Computed values

According to r²SCAN with semicore states, a Ga atom (bonded to 4 O at 1.81 to 1.88 Å) in amorphous InGaZnO4 of low density (5.24 g/cm³) (defect-free, quenched sample 8) (remark: such values missed their lab check; a learned potential made the glass) has a C_Q (e²qQ/h) of ⁷¹Ga of 17.7 MHz.